r2SCAN meta-GGA run on CaPtAs2 in Cmcm (remark: doubtful: it includes the strain energy of another functional's geometry) finished: formation energy = -0.8 eV atom⁻¹
HSE06 hybrid DFT run on tetragonal HgMg₄S₅ in I4̄, no. 82, +4.5% [110] uniaxial strain, lateral dimensions fixed finished: calculated minimum direct band gap = 3.183 eV, harmonic average of the effective mass of holes over crystal directions = 0.823 m_e, energy difference ΔE with respect to the unstrained lattice = 12.16 meV/atom, stress along the uniaxial loading direction (positive for tension) = 3.692 GPa
PET-OMat-S (machine-learned potential) run on orthorhombic V₅C₆ in Cmmm, no. 65 finished: formation energy = 0.2 eV atom⁻¹
r2SCAN meta-GGA run on Al4BP5 in I-4m2, on the lattice of Ga4BP5 finished: average nearest-neighbour interatomic distance = 2.267 angstrom, mean bond length between the Al site and its 4 nearest neighbours = 2.328 angstrom
vdW-DF-C09 run on CdI2-type hafnium(IV) sulfide finished: m_e* = 0.52 m_e
GLLB-SC run on monoclinic MgZn₅STe₃Se₂ in Pm, no. 6 finished: m_e* = 0.14 m_e
MACE-MPA-0 (machine-learned potential) run on Mg3Ni2In2 in R-3m finished: mean atomic volume = 18 A^3/atom
rVV10+SOC run on hexagonal barium digermanide (BaGe₂) in P6/mmm, no. 191 finished: electronic DOS in a window of about ±0.2 eV centered on the Fermi energy = 0.516 states/eV per atom
HSE12s run on orthorhombic lead ferrotantalate (Pb₂FeTaO₆) in Pmm2, no. 25, +1% axial strain in the [001] direction (remark: not the ground state) finished: calculated bandgap = 2.9 eV
HSE06 hybrid DFT run on tetragonal Ba₂Ag₂ZnO₂Te₂ in I4/mmm, no. 139, using the Ba₂Ag₂ZnO₂Se₂ cell parameters finished: calculated minimum direct band gap = 1.288 eV
r2SCAN+D3(BJ) run on 1T-zirconium(IV) telluride in P3̄m1, no. 164, -1.6% axial strain in the [11̄00] direction finished: mean atomic volume = 30 A^3/atom
HSEsol run on tetragonal LaCoNb₂O₇Br in P4/mmm, no. 123, biaxially strained by +0.75% in the (001) plane finished: net magnetic moment μ = 0.2 μB/atom
EV93 run on rhombohedral SrCa₂Cu₉ in R3̄m, no. 166, -3% equibiaxial strain in (0001), other strain components zero finished: electronic DOS in a window of about ±0.4 eV centered on the Fermi energy = 0.452 states/eV per atom
TPSSh run on Mo2O2ICl7 in P1, +1.5% biaxial strain in the (100) plane, other dimensions held finished: calculated minimum direct band gap = 1.223 eV
SOGGA run on Rb3CrTe4 in I-43m, -1% biaxial strain in the (001) plane finished: mean atomic volume = 38 A^3/atom
DFT-LDA run on C6H16Al2Cl4N2 in P-1, at 1.5 GPa finished: m_e* = 0.88 m_e